crystal & symmetry & method & calculated E$_{gap}$ [eV] \\
\hline
Pb$_2$HfO$_4$ & P4$_2$/mbc & r2SCAN meta-GGA & 2.71 \\